First-principles data

With r2SCAN+rVV10, we obtain for rhombohedral Mg2PtAuSnSb (R3m) a bulk modulus of 94 GPa.
Calculations on RbLaIn$_4$I$_8$ (P1) with r2SCAN+rVV10 yield a bulk modulus of 16 GPa.
Calculations on Ta$_4$O (I4/mmm) with GGA-PBEsol yield a bulk modulus of 237 GPa.
Calculations on Zn$_3$Te$_2$Se (Cc) with r2SCAN+rVV10 yield a bulk modulus of 57 GPa.
With r²SCAN, we obtain for Re$_3$CO (P$\bar{3}$m1) a bulk modulus of 141 GPa.
Calculations on Sc$_2$N$_4$Te (Fd$\bar{3}$m) with r²SCAN yield a bulk modulus of 190 GPa.
Calculations on Tb2MgNi6Al7Si2 (Cmmm) with GGA-PBEsol yield a bulk modulus of 131 GPa.
Calculations on HfSn2S4 (Pnma) with r2SCAN+rVV10 yield a bulk modulus of 37 GPa.
Calculations on TlBa2Cd2V3O12 (I41/acd) with r²SCAN yield a bulk modulus of 88 GPa.
With r2SCAN+rVV10, we obtain for Pb$_2$HfSnO$_6$ (R3) a bulk modulus of 49 GPa.
Calculations on chalcopyrite magnesium germanium phosphide with r²SCAN yield a bulk modulus of 71 GPa.
Calculations on ZnGaGeN$_3$ (Cm) with r²SCAN yield a bulk modulus of 187 GPa.
Calculations on WRe$_4$Al$_4$ (I4/mmm) with r²SCAN yield a bulk modulus of 245 GPa.
Calculations on ZrN (zirconium nitride) (P6$_3$/mmc) with r2SCAN+rVV10 yield a bulk modulus of 263 GPa. When ZrN (cubic rocksalt, Fm-3m) is measured, the bulk modulus is 249 GPa.
With r²SCAN, we obtain for HgZnTe2 (P-4m2) a bulk modulus of 45 GPa.
With r2SCAN+rVV10, we obtain for Be$_5$Te$_4$Se (I$\bar{4}$m2) a bulk modulus of 64 GPa.
Calculations on BaEuF$_4$ (R$\bar{3}$m) with r²SCAN yield a bulk modulus of 68 GPa.
With GGA-PBEsol, we obtain for HfTiN$_2$ (R$\bar{3}$m) a bulk modulus of 281 GPa.
Calculations on LiTiWCo$_2$As$_3$ (P3m1) with r²SCAN yield a bulk modulus of 87 GPa.
With r2SCAN+rVV10, we obtain for Hg8Mo3O13 (P2/c) a bulk modulus of 49 GPa.
With r2SCAN+U, we obtain for FeAsO$_4$ (ferric arsenate) (I4$_1$md) a bulk modulus of 208 GPa.
Calculations on Fe3Co4 (I4/mmm) with r²SCAN yield a bulk modulus of 203 GPa.
Calculations on Ta$_4$Ge$_3$As$_5$ (P$\bar{4}$2m) with GGA-PBEsol yield a bulk modulus of 158 GPa.
Calculations on Ta$_{10}$Ga$_5$GeC$_2$ (P1) with r²SCAN yield a bulk modulus of 185 GPa.